Calculated properties

With r²SCAN+rVV10, we obtain for Ga substituting for Ge in CuInGeO4 (Cc) (1 in 4) a net spin moment of the cell of 1 μB and a largest spin moment on one atom of 0.292 μB.
With r²SCAN+D3(BJ), we obtain for a neutral P vacancy (next to 4 In) in In3GaP3As (Amm2) (32-atom cell) (remark: doubtful) a net spin moment of the cell of 0.444 μB and a largest spin moment on one atom of 0.048 μB.
With DFT-PBEsol, we obtain for tellurium-site iodine (I_Te) (6-fold site) in BaZnTe2O7 (Ama2) (substituted fraction x = 1/8) a net spin moment of the cell of 1 μB and a largest spin moment on one atom of 0.161 μB.
Calculations on a phosphorus atom occupying an oxygen lattice site (P$_{O}$) (2-fold site) in ordered Rb$_{1.5}$Na$_{0.5}$WO$_4$ (P$\bar{3}$m1, No. 164) (substituted fraction x = 1/16) with Hartree-Fock yield a net spin moment of the cell of 1 μB and a largest spin moment on one atom of 0.489 μB.
With rMS-RPBEl, we obtain for I substituting for S (site 2 of 3) in As2S5 (C2/c) (1 in 20) a net spin moment of the cell of 0.998 μB and a largest spin moment on one atom of 0.167 μB.
Calculations on a neutral vacancy on the calcium sublattice (V$_{Ca}$) in Sr$_2$CaSbBr$_3$ (P4/mmm, No. 123) (28-atom supercell) with r²SCAN+D4 (remark: doubtful: the moment doesn't fit the electron count, so bands are partly filled on this k-mesh) yield a net spin moment of the cell of 1.333 μB and a largest spin moment on one atom of 0.295 μB.
With optB86b-vdW, we obtain for a barium atom occupying an yttrium lattice site (Ba$_{Y}$) in delafossite YCuO$_2$ (R$\bar{3}$m, No. 166) (substituted fraction x = 1/7) a net spin moment of the cell of 0.953 μB and a largest spin moment on one atom of 0.093 μB.
Calculations on a neutral vacancy on the gallium sublattice (V$_{Ga}$) (site 5 of 7) in Ga$_7$P$_3$As$_4$ (R3m, No. 160) (42-atom supercell) with DFT-r2SCAN (remark: doubtful: the moment doesn't fit the electron count, so bands are partly filled on this k-mesh) yield a net spin moment of the cell of 1.875 μB and a largest spin moment on one atom of 0.370 μB.
With DFT-HSE06, we obtain for a neutral I vacancy (14-fold site) in InPb2I5 (Fmmm) (32-atom cell) (remark: doubtful) a net spin moment of the cell of 0.000 μB and a largest spin moment on one atom of 0.096 μB.
Calculations on Fe substituting for Ga (site 3 of 5) in Ga7BAs4Sb4 (Amm2) (1 in 14) with r²SCAN+rVV10 (remark: doubtful: the moment doesn't fit the electron count, so bands are partly filled on this k-mesh) yield a net spin moment of the cell of 3.593 μB and a largest spin moment on one atom of 3.202 μB.
With DFT-r2SCAN, we obtain for an arsenic atom occupying a manganese lattice site (As$_{Mn}$) (11-fold site) in Mn$_2$Ge (P6$_3$/mmc, No. 194) (substituted fraction x = 1/24) (remark: doubtful) a net spin moment of the cell of 74.04 μB.
Calculations on a neutral vacancy on the iron sublattice (V$_{Fe}$) in Mg$_2$FeH$_6$ (Fm$\bar{3}$m, No. 225) (36-atom supercell) with DFT-PBEsol (remark: doubtful: the moment doesn't fit the electron count, so bands are partly filled on this k-mesh) yield a net spin moment of the cell of 0.876 μB and a largest spin moment on one atom of 0.078 μB.
With r²SCAN+D3(BJ), we obtain for a neutral bromine self-interstitial (Br$_{i}$) in VBr$_2$ (P$\bar{3}$m1, No. 164) (27-atom supercell) (remark: not the ground state) a net spin moment of the cell of 26 μB and a largest spin moment on one atom of 2.713 μB.
With TASK, we obtain for Cr substituting for Nb in Ba3SrNb2O9 (P-3m1) (1 in 4) a net spin moment of the cell of 1.01 μB and a largest spin moment on one atom of 1.190 μB.
Calculations on Ga substituting for Pb in Rb4PbBr6 (R-3c) (1 in 4) with DFT-PBEsol yield a net spin moment of the cell of 1 μB and a largest spin moment on one atom of 0.353 μB.
Calculations on a manganese atom occupying a copper lattice site (Mn$_{Cu}$) in stannite-type Cu$_2$ZnSnS$_4$ (substituted fraction x = 1/8) with DFT-PBEsol (remark: doubtful: the moment doesn't fit the electron count, so bands are partly filled on this k-mesh) yield a net spin moment of the cell of 4.441 μB and a largest spin moment on one atom of 3.935 μB.
Calculations on a neutral Si vacancy (site 3 of 7) in Si13C (Imm2) (28-atom cell) with DFT-r2SCAN (remark: doubtful: the moment doesn't fit the electron count, so bands are partly filled on this k-mesh) yield a net spin moment of the cell of 0.874 μB and a largest spin moment on one atom of 0.397 μB.
With DFT-PBEsol, we obtain for a neutral Cs vacancy in Cs2UO2Cl4 (C2/m) (36-atom cell) a net spin moment of the cell of 0.984 μB and a largest spin moment on one atom of 0.065 μB.
Calculations on a tin atom occupying an arsenic lattice site (Sn$_{As}$) (site 4 of 8) in ordered In$_{0.625}$Ga$_{0.375}$As (Pm, No. 6) (substituted fraction x = 1/16) with TM (remark: doubtful: the moment doesn't fit the electron count, so bands are partly filled on this k-mesh) yield a net spin moment of the cell of 0.630 μB and a largest spin moment on one atom of 0.145 μB.
Calculations on O substituting for N (site 3 of 6) in ScAl2B3N6 (Cm) (16.7% O) with DFT-HSE06 (remark: doubtful) yield a net spin moment of the cell of 0.040 μB and a largest spin moment on one atom of 0.021 μB.
Calculations on neutral lithium at an interstitial site (Li$_{i}$) in Ba$_3$Ti$_2$MnO$_9$ (P$\bar{3}$m1, No. 164) (45-atom supercell) with vdW-DF2 yield a net spin moment of the cell of 9.979 μB and a largest spin moment on one atom of 3.409 μB.
Calculations on a neutral vacancy on the titanium sublattice (V$_{Ti}$) in Zn$_2$TiO$_4$ (Imma, No. 74) (28-atom supercell) with vdW-DF-C09 yield a net spin moment of the cell of 3.996 μB and a largest spin moment on one atom of 0.612 μB.
Calculations on a cobalt atom occupying a palladium lattice site (Co$_{Pd}$) in Fr$_2$PdBr$_6$ (Fm$\bar{3}$m, No. 225) (substituted fraction x = 1/4) with r²SCAN+rVV10 yield a net spin moment of the cell of 0.952 μB.
With DFT-PBEsol, we obtain for a neutral vacancy on the antimony sublattice (V$_{Sb}$) (site 1 of 4) in In$_2$Al$_5$Sb$_7$ (Imm2, No. 44) (28-atom supercell) (remark: doubtful) a net spin moment of the cell of 0.271 μB and a largest spin moment on one atom of 0.033 μB.